Calculations on an interstitial Ir atom (Ir_i) in α-gallium nitride (charge 0, spin 1/2, about Cs symmetry, nucleus: Ga with 4 N at 1.95 to 1.99 Å and 1 Ir at 2.58 Å, 2.58 Å from the atom with the most spin, mean of 2 alike) with DD-PBE0 on HSE06 geometries yield a CQ(⁶⁹Ga) of 12.2 MHz and an atomic spin population (Voronoi partitioning) of -0.001 electrons.